First-principles data

Task: estimate the LAK on r²SCAN geometries result for a Ga atom (neighbours O at 1.83, 1.85 and 1.89 Å; nearest metal Ga at 2.90 Å; 1.66 Å from the defect) with the most spin in its sphere at an O vacancy (charge +1; the missing O was bonded to 2 Ga and 1 Zn; nearest metals Ga at 1.7 Å, Ga at 1.9 Å, Zn at 2.3 Å, Ga at 3.6 Å and In at 3.8 Å) in amorphous InGaZnO4 of low density (4.75 g/cm³) (remark: a learned potential made the glass; this form is never the stable one in HSE06).
Answer: spin-up minus spin-down s-electron count in the atomic PAW sphere 0.053 electrons, on-site p spin magnetisation within the PAW radius 0.064 electrons and spin-up minus spin-down d occupation in the atom's PAW sphere 0.015 electrons

Q: What does HSE06 ΔSCF on r²SCAN+rVV10 geometries give for a C atom (bonded to 3 H and In; C-In 2.16 Å) of intact adsorbed InMe3 on amorphous SiO2 surface with OH at an areal density of 4.1 nm⁻² (at a coverage of 0.69/nm²) (remark: not checked against measurements; one small patch, and a learned potential made the glass; the surface is metastable, as it has a lower form)?
A: The C 1s core-level shift relative to C bonded to 3 H and In in gas-phase InMe3 is -0.71 eV.